Computed values

With HSE06, we obtain for B incorporated on the C sublattice (BC) (site 1 of 3) in Ti₂W₂AlC₃ in P6₃mc, no. 186 (16.7% B doping) a density of states within about 0.4 eV of the Fermi energy of 0.175 states/eV per atom.
With r2SCAN, we obtain for Ta₂NbWSe₈ in Pmm2, no. 25 a density of states within about 0.4 eV of the Fermi energy of 0.528 states/eV per atom.
With PBEsol, we obtain for MnNiZn₆ in P4/mmm, no. 123 a density of states within about 0.4 eV of the Fermi energy of 0.395 states/eV per atom, a spin polarization near the Fermi level of -10.59 % and a highest spin moment of any atom of 2.935 Bohr magnetons.
Calculations on AuCu5Ga2 in I4/mmm with r2SCAN+SOC yield a density of states within about 0.4 eV of the Fermi energy of 0.289 states/eV per atom.
Calculations on Li incorporated on the Cu sublattice (LiCu) in Pd₂CuAs in Fm3̄m, no. 225 (1 of 8 replaced) with PBEsol yield a density of states within about 0.4 eV of the Fermi energy of 0.429 states/eV per atom.
Calculations on MnCo₂Zn in Fm3̄m, no. 225 with PBEsol yield a density of states within about 0.4 eV of the Fermi energy of 1.102 states/eV per atom, a spin polarization near the Fermi level of 48.97 %, a highest spin moment of any atom of 2.364 Bohr magnetons, a magnetocrystalline anisotropy energy E_MCA (positive favors an easy axis) of 0.000 meV per atom, a magnetocrystalline anisotropy energy per unit volume (positive values favor an easy axis) of 0.000 MJ/m³ and an orbital moment of the most magnetic element of 0.018 Bohr magnetons.
Calculations on a neutral Nb interstitial in NbMoN in P3m1 (27-atom cell) with PBEsol yield a density of states within about 0.4 eV of the Fermi energy of 0.515 states/eV per atom.
With EV93, we obtain for BaRhPd2Ga4 in R-3m a density of states within about 0.4 eV of the Fermi energy of 0.432 states/eV per atom.
Calculations on O incorporated on the N sublattice (ON) in BaPdN in P4₂/mmc, no. 131 (1 of 8 replaced) with PBEsol yield a density of states within about 0.4 eV of the Fermi energy of 0.453 states/eV per atom.
With r2SCAN, we obtain for Ti₃Se in P1, no. 1 a density of states within about 0.4 eV of the Fermi energy of 0.777 states/eV per atom.
Calculations on the neutral Ba vacancy (VBa) in BaSbAs₂ in C2/m, no. 12 (supercell size: 32 atoms) with PBEsol yield a density of states within about 0.4 eV of the Fermi energy of 0.277 states/eV per atom.
With LDA, we obtain for CdSn2S3 in I4/mmm a density of states within about 0.4 eV of the Fermi energy of 0.089 states/eV per atom.
Calculations on La₂Zn₂In₃ in P2₁/m, no. 11 with vdW-DF2 yield a density of states within about 0.4 eV of the Fermi energy of 0.534 states/eV per atom.
Calculations on SrPtAuIn in R3m, no. 160 with SOGGA yield a density of states within about 0.4 eV of the Fermi energy of 0.411 states/eV per atom.
With PBEsol, we obtain for Pb incorporated on the Sn sublattice (PbSn) (8-fold site) in Zr₅Sn₄ in P6₃/mcm, no. 193 (12.5% Pb doping) a density of states within about 0.4 eV of the Fermi energy of 0.594 states/eV per atom.
Calculations on Ta substituting for Zr (site 2 of 3) in Zr5Ti2N7 in I4/mmm (4% Ta) with HSE06 yield a density of states within about 0.4 eV of the Fermi energy of 0.321 states/eV per atom.